According to r2SCAN+rVV10, the band of the O-H stretch of hydrogen-bonded OH bonded to two Zn (one mode per cell) at the reacting site after the step O-SiH2(NEt2)* + H2O → O-SiH2(OH)* + HNEt2 (earlier: SiH2(NEt2)2 binds at O-H and loses NEt2 as HNEt2) on amorphous InGaZnO$_{4}$ surface with 6.9 OH groups per nm² (cell area 1.2 nm²) (remark: not checked against measurements; one small patch, and a learned potential made the glass; the product may have lower forms) has an out-of-plane IR intensity per cell of 44 km/mol.
According to rev-vdW-DF2, the band of the antisymmetric deformation of CH3 bonded to O (4 modes per cell) at the reacting site after the step O-Hf(OMe)3* + H2O → O-Hf(OH)(OMe)2* + MeOH (earlier: Hf(OMe)4 monomer binds at O-H and loses OMe as MeOH) on α-cristobalite SiO$_{2}$(101) with a single-silanol density of 4.9 nm⁻² (cell area 1.6 nm²) (remark: not checked against measurements; the product may have lower forms) has an out-of-plane IR intensity per cell of 6.6 km/mol.
At the DFT (PBEsol) level, the band of the Hf-O stretch of OH bonded to Hf (mixed with the torsion of OH bonded to Hf; one mode per cell) at the reacting site before the step O-H* + GaEt3 → O-GaEt2* + C2H6 on hydroxylated monoclinic HfO2(-111), with 2.3 terminal OH and 2.3 bridging OH per nm² (1.3 nm² cell) (remark: not checked against measurements) shows an out-of-plane IR intensity per cell of 29 km/mol.
According to DFT (PBEsol), the band of the Si-H stretch of SiH bonded to three Si (mixed with the antisymmetric Ge-H stretch of GeH3 bonded to Si; one mode per cell) at the reacting site after the step GeH4(g) → GeH3* + H* (at an adatom and the nearest rest atom (bare Si and bare Si)) on clean Si(111)-2×2 with adatoms (1.5 nm² cell) (remark: not checked against measurements; the product may have lower forms) has an out-of-plane IR intensity per cell of 5.1 km/mol.